First-principles data

## sapphire (Al₂O₃), H–Zn complex (Hᵢ–Zn_Al), charge +1, spin 1/2, about C1 symmetry, nucleus: Al with 6 O at 1.83 to 2.11 Å, 1.98 Å from the atom with the most spin
DD-PBE0 on HSE06 geometries results
e²qQ/h of ²⁷Al: 6.04 MHz
spin-up minus spin-down electron count in the atom's Voronoi cell: -0.006 electrons

## wurtzite AlN, substitutional Ta on the Al site (Ta_Al), charge 0, spin 1, about C3v symmetry, nucleus: Al with 4 N at 1.87 to 1.92 Å, 2.88 Å from the atom with the most spin, mean of 3 alike
DD-PBE0 on HSE06 geometries results
e²qQ/h of ²⁷Al: -3.50 MHz
spin-up minus spin-down electron count in the atom's Voronoi cell: 0.035 electrons